polar o-Hf0.5Zr0.5O2 with 3.12% of the cations replaced by Ba and 1.56% of the O sites left vacant as compensation, +2% biaxial strain relative to the polar phase's (111) plane, lowest-energy orientation for this phase, one Zr16Hf15BaO63 SQS cell by r²SCAN+rVV10 => average AIM (Bader) charge of Ba 1.54 e, average AIM (Bader) charge of Hf 2.73 e, average AIM (Bader) charge of Zr 2.68 e, average AIM (Bader) charge of O -1.36 e